DFT results

| formula | symmetry | system | method | remark | isotropic component of the aluminum-27 hyperfine interaction [MHz] | b(²⁷Al) = (A∥ − A_iso)/2 [MHz] |
|---|---|---|---|---|---|---|
| wurtzite AlN | P63mc | Ru on Al's site, charge -2, spin 3/2, about C3v symmetry, nucleus: Al with 4 N at 1.81 to 1.92 Å, 3.1 Å from the atom with the most spin, mean of 6 alike | DD-PBE0 on HSE06 geometries | the isotropic part lacks core polarization | -0.82 | 0.58 |